First-principles data

Task: estimate the r²SCAN result for the (201) surface of RhIrP [P4/nmm].
Answer: work function 4.85 eV

Task: estimate the r²SCAN result for Sc3Sn2N2 [R-3m].
Answer: density 5.78 g/cm³, energy above competing phases 131 meV/atom, cohesive energy 5.33 eV/atom and states at Fermi level 0.35 per eV per atom

Task: estimate the DD-r2SCANH result for Si19C20 [P31m].
Answer: calculated band gap 2.95 eV

Task: estimate the r²SCAN result for Ni8Zn6SnGe [C2/m].
Answer: bulk modulus 165 GPa